1. Pb₄CdS₃Se₂ (R3m, rhombohedral): r2SCAN+rVV10+SOC calculated energy band gap 0.36 eV